First-principles data

SrRhSn (P4/nmm), (100) surface, 9.0 Å film | DFT (PBEsol) | surface energy 0.8 J/m2
Cd2STe (P3m1), neutral Te-on-Cd antisite (site 4 of 6), 36-atom cell, from the pure elements | MS2 (remark: doubtful: it includes the strain energy of another functional's geometry) | defect formation energy 2.0 eV
Au4 Mn1 Y1(1 1 0) surface (#123), 7.5 Å film | r2SCAN meta-GGA | net moment 0.8 μB/atom
ZrTi3Mn2 (P4/mmm) | AM05 | volume 15 Å³/atom
As2 Ni4 Y1 (#136), neutral arsenic-site vacancy, 28-atom cell | r²SCAN+rVV10 | density of states within about 0.4 eV of the Fermi level 0.791 states/eV per atom
In4AsSb3 (Pm), neutral Sb vacancy (site 1 of 3), 32-atom cell | HSE06 hybrid DFT | calculated widest gap near the Fermi level 0.346 eV | calculated gap between filled and empty levels 0.000 eV
N2 Sb1 U2(1 0 1) surface (#139), 3.6 Å film | DFT (PBEsol) | work function 2.6 eV
L12-ordered Fe3Pt, silver on the iron site, 1 in 24 | MACE-MPA-0 (machine-learned potential) | substitution energy 0.8 eV
Ba2 Mg1 Sr8(1 1 0) surface (#12), 12.1 Å film | HSE06 hybrid DFT | work function 2.4 eV
Al5 As2 Ga1 Sb4 (#156) | r2SCAN meta-GGA | lattice constant a 4.234 Å | lattice constant c 20.95 Å
C2 Sc2 V1(1 1 0) surface (#15), 9.1 Å film | HSE06 hybrid DFT | work function 2.5 eV
La3 Ni1 Si3(0 1 0) surface (#44), 4.3 Å film | r2SCAN meta-GGA | mean distance to the nearest neighbour 2.616 Å | distance between the film's outermost nuclei 3.513 Å | shortest distance between two atoms 2.354 Å
Al6 Cu1 Ru3 (#38), neutral aluminum-on-ruthenium antisite (next to 9 Al, 4 Cu and 1 Ru), 30-atom cell | AM05 | density of states within about 0.4 eV of the Fermi level 0.275 states/eV per atom
ordered Ge0.125Si0.875 (#51), neutral germanium-on-silicon antisite (site 2 of 5), 32-atom cell, Si-rich | PET-MAD-S 1.6 (machine-learned potential) | defect formation energy 0.0 eV
Mo1 Si1 Zr1(0 1 0) surface (#62), 3.5 Å film | mBEEF | work function 3.8 eV
tetragonal SiS2 (I-42d) | HSE06 hybrid DFT | elastic constant C44 32.87 GPa | Poisson's ratio (Hill average) 0.200 | longitudinal speed of sound in a polycrystal 4.982 km/s | transverse speed of sound in a polycrystal 3.052 km/s | elastic Debye temperature 355.4 K
Mo2 Ru1 Ti2 (#139), scandium on the titanium site, 1 in 10 | HSE06 hybrid DFT | density of states within about 0.4 eV of the Fermi level 0.472 states/eV per atom
Hf4W2Al5Sn (P2/m), far pair | PET-MAD-S 1.6 (machine-learned potential) | interaction energy of the pair (negative for attraction) 0.063 eV
RhCo2Al4 (R-3m) | vdW-DF (remark: doubtful: it includes the strain energy of another functional's geometry) | energy of formation -0.6 eV/atom
Cs1 F6 Ga1 Sn1 (#1), neutral fluorine self-interstitial, 27-atom cell | HSE06 hybrid DFT (remark: doubtful: differences from other cells or methods may come from unequal k-meshes, smearings or other settings) | largest spin moment on one atom 0.221 μB
Mg3Co4Si4 (I-43m) | r²SCAN+SOC | density of states within about 0.4 eV of the Fermi level 0.407 states/eV per atom
In4 Ir3 Rh1(1 0 0) surface (#139), 11.4 Å film | DFT (PBEsol) | surface energy 1.2 J/m2
As1 S2 Te1 (#1), germanium on the arsenic site (site 1 of 2), 1 in 8 | HSE06 hybrid DFT | calculated widest gap near the Fermi level 0.731 eV | calculated gap between filled and empty levels 0.000 eV
Hf4Rh3Zn (I4/mmm), (100) surface, 9.2 Å film | DFT (PBEsol) | work function 4.1 eV
Hf2Ge (P-62m), Zr substituting for Hf (11-fold site), 1 in 18 | DFT (PBEsol) | density of states within about 0.4 eV of the Fermi level 0.542 states/eV per atom
O2 Pb1 (#62), cobalt on the lead site, 1 in 8 | r²SCAN+rVV10 | density of states within about 0.4 eV of the Fermi level 0.108 states/eV per atom | spin polarisation near the Fermi level -63.73 % | net spin moment of the cell 1.085 μB | largest spin moment on one atom 0.770 μB
Zn2WMoN4 (P-6m2), (11-20) surface, 4.3 Å film | TM | work function 4.1 eV
Fe2 O3 (#167), fluorine on the oxygen site, 4.17% F | r²SCAN+rVV10 (remark: doubtful: the cells may be in different spin or electronic states, so their differences needn't come from the stated change) | net spin moment of the cell 79 μB
In1 Pu1 (#123) | PBEsol+SOC | net moment 2.6 μB/atom
Al2 S4 Sr1 (#66), neutral strontium-site vacancy, 28-atom cell | r²SCAN+rVV10 | net spin moment of the cell 2 μB | largest spin moment on one atom 0.480 μB
MgLa2Y (C2/m), (100) surface, 7.8 Å film | DFT (PBEsol) | density of states within about 0.2 eV of the Fermi level 1.393 states/eV per atom
Hg1 Se2 Te1 Zn2(11-20) surface (#156), 8.4 Å film | MS0 (remark: doubtful: it includes the strain energy of another functional's geometry) | surface energy 0.2 J/m2